DFT results

At the r2SCAN+rVV10 level, F-43m InAs(100) on Fm-3m PbS(100) shows a work of separation of 0.686 J/m², a shortest distance across of 2.63 Å and an interface dipole of 0.451 eV. According to r2SCAN+rVV10, FeDy₃Ge₃ in C2/m has a volume of 21 Å³ per atom. According to r2SCAN+rVV10 with HSE06 band edges, P-3m1 Ti2O(0001) on R-3m Ca2AsI(0001) (remark: this method failed a lab check: a barrier's change between two metals on one substrate) has an electron barrier of 1.11 eV and a hole barrier of 0.994 eV. According to r2SCAN+rVV10, hexagonal TaS₂ (0001) on top of hexagonal CdSe (0001)A has a shortest distance across of 2.98 Å and an interface dipole of 0.495 eV.